First-principles data

MoSTe in P63mc; vdW-DF; modulus of rigidity (Hill average): 21.67 GPa; Young's modulus E in the Hill approximation: 53.78 GPa; elastic stiffness coefficient c11: 137.0 GPa; elastic stiffness coefficient c12: 37.98 GPa; elastic stiffness coefficient c13: 6.54 GPa
AuAgI2 in R3m; DFT-PBEsol; modulus of rigidity (Hill average): 6.66 GPa; Young's modulus E in the Hill approximation: 18.92 GPa; elastic stiffness coefficient c11: 52.04 GPa; elastic stiffness coefficient c12: 36.28 GPa; elastic stiffness coefficient c13: 31.51 GPa
CdHgSSe in P3m1; PET-OMat-S (machine-learned potential); modulus of rigidity (Hill average): 14.88 GPa; Young's modulus E in the Hill approximation: 40.34 GPa; elastic stiffness coefficient c11: 66.87 GPa; elastic stiffness coefficient c12: 39.23 GPa; elastic stiffness coefficient c13: 32.31 GPa; elastic stiffness coefficient c33: 79.00 GPa
InGa6ScN8 in P-42m; GFN1-xTB (tight binding); modulus of rigidity (Hill average): 43.87 GPa; Young's modulus E in the Hill approximation: 115.0 GPa; elastic stiffness coefficient c11: 144.8 GPa; elastic stiffness coefficient c12: 79.19 GPa; elastic stiffness coefficient c13: 80.62 GPa; elastic stiffness coefficient c33: 138.4 GPa
BaPbO2 in R-3m; DFT-PBEsol; modulus of rigidity (Hill average): 15.88 GPa; Young's modulus E in the Hill approximation: 42.70 GPa; elastic stiffness coefficient c11: 53.22 GPa; elastic stiffness coefficient c12: 23.98 GPa; elastic stiffness coefficient c13: 38.58 GPa; elastic stiffness coefficient c33: 166.4 GPa
MnHg2Sn2 in Fmmm; MACE-MPA-0 (machine-learned potential); modulus of rigidity (Hill average): 28.27 GPa; Young's modulus E in the Hill approximation: 69.74 GPa
Ba2TiZrO6 in P4/mmm, on the lattice of Ba2HfZrO6; DFT-r2SCAN; modulus of rigidity (Hill average): 90.79 GPa; Young's modulus E in the Hill approximation: 220.0 GPa; elastic stiffness coefficient c11: 243.0 GPa; elastic stiffness coefficient c12: 73.27 GPa; elastic stiffness coefficient c13: 71.24 GPa
CuNbO3 in R-3c; MACE-MPA-0 (machine-learned potential); modulus of rigidity (Hill average): 58.55 GPa; Young's modulus E in the Hill approximation: 159.5 GPa; elastic stiffness coefficient c11: 304.3 GPa; elastic stiffness coefficient c12: 173.6 GPa; elastic stiffness coefficient c13: 146.4 GPa; elastic stiffness coefficient c33: 226.8 GPa
HfRhSi in P-62m; SevenNet-0 (machine-learned potential); modulus of rigidity (Hill average): 43.34 GPa; Young's modulus E in the Hill approximation: 120.4 GPa; elastic stiffness coefficient c11: 231.0 GPa; elastic stiffness coefficient c12: 147.5 GPa; elastic stiffness coefficient c13: 163.6 GPa; elastic stiffness coefficient c33: 214.1 GPa
Sr2HfTiO6 in Amm2; MACE-MPA-0 (machine-learned potential); modulus of rigidity (Hill average): 78.70 GPa; Young's modulus E in the Hill approximation: 197.5 GPa; Poisson's ratio from the Hill-averaged bulk and shear moduli: 0.255; polycrystalline P-wave velocity: 6.237 km/s; polycrystalline transverse sound velocity: 3.578 km/s; Debye temperature from elastic constants: 497.7 K
Ru3Rh2NiAl6 in Immm; SevenNet-l3i5 (machine-learned potential); modulus of rigidity (Hill average): 65.14 GPa; Young's modulus E in the Hill approximation: 176.8 GPa; Poisson's ratio from the Hill-averaged bulk and shear moduli: 0.357; polycrystalline P-wave velocity: 6.218 km/s; polycrystalline transverse sound velocity: 2.933 km/s; Debye temperature from elastic constants: 414.4 K
Cd3Y2Pb3 in P-6m2; PET-OMat-S (machine-learned potential); modulus of rigidity (Hill average): 8.72 GPa; Young's modulus E in the Hill approximation: 24.46 GPa; elastic stiffness coefficient c11: 55.42 GPa; elastic stiffness coefficient c12: 42.74 GPa; elastic stiffness coefficient c13: 27.97 GPa; elastic stiffness coefficient c33: 68.81 GPa
Zn2SnPCl3 in P4/mmm; PET-MAD-S 1.6 (machine-learned potential); modulus of rigidity (Hill average): 28.52 GPa; Young's modulus E in the Hill approximation: 72.84 GPa; elastic stiffness coefficient c11: 124.5 GPa; elastic stiffness coefficient c12: 36.40 GPa; elastic stiffness coefficient c13: 23.70 GPa; elastic stiffness coefficient c33: 84.70 GPa
MgZnO2 in P3m1; DFT-PBE; modulus of rigidity (Hill average): 42.34 GPa; Young's modulus E in the Hill approximation: 113.7 GPa
Ba3SSe2 in P-6m2; DFT-PBE; modulus of rigidity (Hill average): 19.95 GPa; Young's modulus E in the Hill approximation: 50.65 GPa; elastic stiffness coefficient c11: 59.22 GPa; elastic stiffness coefficient c12: 25.14 GPa; elastic stiffness coefficient c13: 21.76 GPa
TiSiC2 in P3m1; PET-OMAD-S+D3(BJ) (machine-learned potential); modulus of rigidity (Hill average): 73.48 GPa; Young's modulus E in the Hill approximation: 194.9 GPa; elastic stiffness coefficient c11: 325.4 GPa; elastic stiffness coefficient c12: 114.8 GPa; elastic stiffness coefficient c13: 113.7 GPa; elastic stiffness coefficient c33: 349.9 GPa
chalcopyrite AgAlSe2 in I-42d; PET-OMAD-S (machine-learned potential); modulus of rigidity (Hill average): 13.85 GPa; Young's modulus E in the Hill approximation: 38.55 GPa; elastic stiffness coefficient c11: 74.81 GPa; elastic stiffness coefficient c12: 54.96 GPa; elastic stiffness coefficient c13: 51.35 GPa; elastic stiffness coefficient c33: 69.15 GPa
tetragonal AgInSe2; r2SCAN+D3(BJ); modulus of rigidity (Hill average): 12.73 GPa; Young's modulus E in the Hill approximation: 35.40 GPa; elastic stiffness coefficient c11: 64.51 GPa; elastic stiffness coefficient c12: 48.81 GPa; elastic stiffness coefficient c13: 48.67 GPa
CsCl-type TiNi; MACE-MPA-0 (machine-learned potential); modulus of rigidity (Hill average): 21.32 GPa; Young's modulus E in the Hill approximation: 60.85 GPa; elastic stiffness coefficient c11: 146.7 GPa; elastic stiffness coefficient c12: 134.7 GPa; elastic stiffness coefficient c44: 46.24 GPa [observed: Young's modulus 83 GPa (austenite, approximate), C11 180 GPa (B2), C12 150 GPa (B2), C44 40 GPa (B2); TiNi (phase not stated): shear modulus 27 GPa (parent (austenite) phase)]
HgBe4SSe4 in Imm2; PET-MAD-S 1.6 (machine-learned potential); modulus of rigidity (Hill average): 42.34 GPa; Young's modulus E in the Hill approximation: 106.5 GPa; Poisson's ratio from the Hill-averaged bulk and shear moduli: 0.257; polycrystalline P-wave velocity: 5.000 km/s; polycrystalline transverse sound velocity: 2.858 km/s; Debye temperature from elastic constants: 356.0 K
TaVO4 in P-421m; PET-OMat-S (machine-learned potential); modulus of rigidity (Hill average): 87.40 GPa; Young's modulus E in the Hill approximation: 230.2 GPa; elastic stiffness coefficient c11: 277.6 GPa; elastic stiffness coefficient c12: 188.5 GPa; elastic stiffness coefficient c13: 144.4 GPa; elastic stiffness coefficient c33: 377.6 GPa
TaAs in I41md, on the lattice of TaP; DFT-PBEsol; modulus of rigidity (Hill average): 121.6 GPa; Young's modulus E in the Hill approximation: 319.8 GPa; elastic stiffness coefficient c11: 440.0 GPa; elastic stiffness coefficient c12: 266.7 GPa; elastic stiffness coefficient c13: 219.5 GPa; elastic stiffness coefficient c33: 346.4 GPa
PbCd2F6 in I4/mmm; PET-MAD-S 1.6 (machine-learned potential); modulus of rigidity (Hill average): 28.47 GPa; Young's modulus E in the Hill approximation: 77.71 GPa; elastic stiffness coefficient c11: 125.1 GPa; elastic stiffness coefficient c12: 88.82 GPa; elastic stiffness coefficient c13: 66.49 GPa; elastic stiffness coefficient c33: 169.3 GPa
FeCoNi2B4 in Pm; SevenNet-l3i5 (machine-learned potential); modulus of rigidity (Hill average): 84.51 GPa; Young's modulus E in the Hill approximation: 229.0 GPa; Poisson's ratio from the Hill-averaged bulk and shear moduli: 0.355; polycrystalline P-wave velocity: 7.253 km/s; polycrystalline transverse sound velocity: 3.441 km/s; Debye temperature from elastic constants: 576.1 K
Hg3S2Te in P3m1; DFT-PBEsol; modulus of rigidity (Hill average): 13.62 GPa; Young's modulus E in the Hill approximation: 37.52 GPa; elastic stiffness coefficient c11: 73.88 GPa; elastic stiffness coefficient c12: 40.63 GPa; elastic stiffness coefficient c13: 36.93 GPa; elastic stiffness coefficient c33: 84.20 GPa
ZnAl6SnN8 in Pm; SevenNet-l3i5 (machine-learned potential); modulus of rigidity (Hill average): 95.36 GPa; Young's modulus E in the Hill approximation: 242.7 GPa; Poisson's ratio from the Hill-averaged bulk and shear moduli: 0.273; polycrystalline P-wave velocity: 8.560 km/s; polycrystalline transverse sound velocity: 4.785 km/s; Debye temperature from elastic constants: 704.4 K
Ni2AlGe in Fm-3m; PET-OMat-S (machine-learned potential); modulus of rigidity (Hill average): 38.87 GPa; Young's modulus E in the Hill approximation: 107.3 GPa; elastic stiffness coefficient c11: 173.8 GPa; elastic stiffness coefficient c12: 138.3 GPa; elastic stiffness coefficient c44: 65.18 GPa; Poisson's ratio from the Hill-averaged bulk and shear moduli: 0.381
Ga7AlP3As5 in Cm; PET-OMAD-S (machine-learned potential); modulus of rigidity (Hill average): 39.33 GPa; Young's modulus E in the Hill approximation: 99.35 GPa; Poisson's ratio from the Hill-averaged bulk and shear moduli: 0.263; empirical Vickers hardness estimate: 5.939 GPa; polycrystalline P-wave velocity: 5.104 km/s; polycrystalline transverse sound velocity: 2.895 km/s
TiNbN2 in P2/m; PET-OMat-S (machine-learned potential); modulus of rigidity (Hill average): 119.5 GPa; Young's modulus E in the Hill approximation: 312.5 GPa; Poisson's ratio from the Hill-averaged bulk and shear moduli: 0.307; polycrystalline P-wave velocity: 7.957 km/s; polycrystalline transverse sound velocity: 4.197 km/s; Debye temperature from elastic constants: 641.5 K
rutile-type SiO2; DFT-PBE; modulus of rigidity (Hill average): 201.6 GPa; Young's modulus E in the Hill approximation: 484.3 GPa; elastic stiffness coefficient c11: 391.5 GPa; elastic stiffness coefficient c12: 164.4 GPa; elastic stiffness coefficient c13: 176.4 GPa [observed: shear modulus 220 GPa (stishovite), Young's modulus 536.2 GPa (stishovite), C11 453 GPa (stishovite (rutile structure), 298 K), C12 211 GPa (stishovite (rutile structure), 298 K), C13 203 GPa (stishovite (rutile structure), 298 K)]
ZrO2 in I4/m; DFT-PBEsol; modulus of rigidity (Hill average): 39.12 GPa; Young's modulus E in the Hill approximation: 104.4 GPa; elastic stiffness coefficient c11: 165.6 GPa; elastic stiffness coefficient c12: 117.7 GPa; elastic stiffness coefficient c13: 45.87 GPa [observed: ZrO2 (monoclinic, P21/c): shear modulus 96.5 GPa; ZrO2 (phase not stated): Young's modulus 200 GPa (structural ceramic)]
rock-salt InN; DFT (LDA); modulus of rigidity (Hill average): 109.9 GPa; Young's modulus E in the Hill approximation: 276.4 GPa; elastic stiffness coefficient c11: 307.0 GPa; elastic stiffness coefficient c12: 131.1 GPa; elastic stiffness coefficient c44: 127.6 GPa; Poisson's ratio from the Hill-averaged bulk and shear moduli: 0.257